## CsF4Tl [P2_1/c]
r²SCAN+rVV10 results
magnetic moment per atom: 0.00 Bohr magnetons per atom

## LaMn6SiO12 [R-3]
r2SCAN meta-GGA results
largest local moment: 3.66 μ_B
magnetic polarization J: 0.06 T
abs((N_↑ − N_↓)/(N_↑ + N_↓)) at EF: 99 %
energy of the lowest non-ferromagnetic order relative to the ferromagnetic state: -7 meV per magnetic atom

## B2 ruthenium monosilicide
GGA-PBE results
crystal density: 8.47 g cm⁻³
formation energy ΔEcp relative to the most competing phases: 7 meV/atom
cohesive energy Ec: 6.29 eV atom⁻¹
DOS at EF: 0.14 per eV per atom
measured: density = 8.5 g/cm³ (β, B2)

## Pt7Rb2Yb2 [R-3m]
r2SCAN meta-GGA results
crystal density: 12.54 g cm⁻³
cohesive energy Ec: 4.82 eV atom⁻¹
DOS at EF: 1.29 per eV per atom

## B8Rh2Ta9 [Immm]
GGA-PBE results
crystal density: 13.94 g cm⁻³
formation energy ΔEcp relative to the most competing phases: 66 meV/atom
cohesive energy Ec: 7.81 eV atom⁻¹
DOS at EF: 0.57 per eV per atom

## CaFe2O4 (calcium ferrite) [C222_1]
GGA-PBE results
largest local moment: 3.22 μ_B
magnetic polarization J: 0.00 T
energy of the lowest non-ferromagnetic order relative to the ferromagnetic state: -623 meV per magnetic atom
measured: CaFe2O4 (Pnma): ordered moment = 4 μB (for Fe, 4.2 K)

## Gd2MoO6 [Ccce]
r²SCAN+rVV10 results
average volume per atom: 13.2 Å3/atom

## B2SbAs [I-42d]
HSE06 hybrid DFT results
magnetic moment per atom: 0.00 Bohr magnetons per atom

## LiAlH4 [C2221]
r2SCAN meta-GGA results
bulk modulus B0: 5 GPa

## α-tantalum hemicarbide [P-3m1]
r²SCAN+rVV10 results
formation energy per atom: -0.71 eV atom⁻¹
measured: formation enthalpy = -197.6 kJ/mol (α, hexagonal, 298 K)

## orthorhombic potassium thioantimonate
r²SCAN+rVV10, under hydrostatic pressure results
bulk modulus K under hydrostatic loading: 19 GPa

## Br6C16PdRb4 [Cm]
r²SCAN+rVV10 results
formation energy per atom: -0.61 eV atom⁻¹

## FeLiS2 [Cm]
HSE06 hybrid DFT results
calculated Eg (direct): 2.09 eV

## ZnTa2O6 (zinc tantalate) [Pbcn]
HSE06 hybrid DFT results
K_HSE06: 178 GPa
elastic shear modulus μ at the HSE06 level: 71 GPa
HSE06 Young's modulus: 189 GPa

## BrCl2Hf [Amm2]
r²SCAN+rVV10 results
average volume per atom: 27.4 Å3/atom

## K2Bi3Te6 [C2/m]
r2SCAN meta-GGA results
formation energy per atom: -0.53 eV atom⁻¹

## Cl5K2Pd [P4/mmm], no spin
r²SCAN+rVV10 results
crystal density: 2.80 g cm⁻³
cohesive energy Ec: 3.12 eV atom⁻¹

## Cu2MnTe2 [C2/m]
HSE06 hybrid DFT results
calculated Eg (direct): 1.41 eV

## Na3O13Sb5 [R3m]
r2SCAN meta-GGA results
formation energy per atom: -1.70 eV atom⁻¹

## NaMn3O6H2 [C2/m]
r2SCAN meta-GGA results
average volume per atom: 9.6 Å3/atom

## B2BeO4 [Pmn2_1]
GGA-PBE results
crystal density: 3.14 g cm⁻³
cohesive energy Ec: 6.51 eV atom⁻¹

## AsNbRu [F-43m]
r2SCAN meta-GGA results
average volume per atom: 17.4 Å3/atom

## CaP2Sn2 [P6_3/mmc]
r2SCAN meta-GGA results
average volume per atom: 29.9 Å3/atom

## GePtRhTb [Pna2_1]
GGA-PBE results
modulus of elasticity in shear: 47.3 GPa
Young modulus: 127 GPa